DFT results

Calculations on an isolated sheet of ZnCo3Br8 with PBEsol (remark: doubtful: the cell and its end members may not have kept one structure) yield a mixing energy relative to isostructural CoBr2 and ZnBr2 sheets of 4.700 meV atom⁻¹.

With LDA, we obtain for an isolated sheet of Zn3CoBr8 (remark: doubtful: it includes the strain energy of another functional's geometry) a mixing energy relative to isostructural CoBr2 and ZnBr2 sheets of 0.391 meV atom⁻¹.